Calculated properties

crystal	space group	method	result
cubic PbTiO3	No. 221	GW (G0W0@r2SCAN)	calculated band-gap energy 2.96 eV
C14H12ClN3OS	No. 2	r2SCAN + SOC	r2SCAN gap with SOC 2.47 eV